DFT results

tetragonal Y2Zn2Al in P4/mbm, tetragonal was studied in DFT-HSE06 (remark: doubtful: it includes the strain energy of another functional's geometry), where its heat of formation equals -0.43 eV/atom.
orthorhombic In2NSb in Pmc2_1, orthorhombic was studied in DFT-r2SCAN, where its heat of formation equals 0.05 eV/atom.
Within DFT (LDA), monoclinic MgAg2SnTeSe3 in Cm, monoclinic (remark: doubtful: it includes the strain energy of another functional's geometry) is found to have a heat of formation of -0.34 eV/atom.
Within DFT (LDA), monoclinic Co4In4Sn2BiSb in Pm, monoclinic (remark: doubtful: it includes the strain energy of another functional's geometry) is found to have a heat of formation of -0.03 eV/atom.
Within rev-vdW-DF2, trigonal HfTi2Se6 in P-31c, trigonal is found to have a heat of formation of -1.21 eV/atom.
Within DFT (LDA), monoclinic InGa5Se5S in Cm, monoclinic (remark: doubtful: it includes the strain energy of another functional's geometry) is found to have a heat of formation of -0.56 eV/atom.
Experiment gives GeSe (Pnma) a formation enthalpy of -50.3 kJ/mol (298.15 K). Within DFT-PBEsol, orthorhombic GeSe in Imm2, orthorhombic is found to have a heat of formation of -0.17 eV/atom.
tetragonal AgMn2AsTe4 in I-42m, tetragonal was studied in AM05 (remark: not the ground state; doubtful: it includes the strain energy of another functional's geometry), where its heat of formation equals 0.20 eV/atom.
tetragonal NbIr2Cu in I4/mmm, tetragonal was studied in r²SCAN+SOC (remark: doubtful: it includes the strain energy of another functional's geometry), where its heat of formation equals -0.42 eV/atom.
When SiO2 (P42/mnm) is measured, the formation enthalpy is -874.4 kJ/mol, or -3.0207 eV/atom (stishovite, 298 K). rutile-type SiO2 was studied in DFT-HSE06, where its heat of formation equals -2.76 eV/atom.
Within DFT-PBEsol, monoclinic Sr2Ba3CdPb2Te8 in C2/m, monoclinic is found to have a heat of formation of -1.16 eV/atom.
Within DFT-PBEsol, Mo3Si4Ge2 in C2 is found to have a heat of formation of -0.43 eV/atom.
Within SOGGA, CuAgSn8 in C222 is found to have a heat of formation of -0.08 eV/atom.
trigonal RbLiRuF6 in P312, trigonal was studied in r²SCAN+rVV10 (remark: doubtful: it includes the strain energy of another functional's geometry), where its heat of formation equals -2.58 eV/atom.
Within SevenNet-l3i5 (machine-learned potential), tetragonal TiRu3Al2 in P4/mmm, tetragonal is found to have a heat of formation of -0.74 eV/atom.
In the lab, Ni3Ge (Pm-3m) shows a formation enthalpy of -117 kJ/mol. Within rev-vdW-DF2, tetragonal Ni3Ge in I4/mmm, tetragonal (remark: doubtful: it includes the strain energy of another functional's geometry) is found to have a heat of formation of -0.25 eV/atom.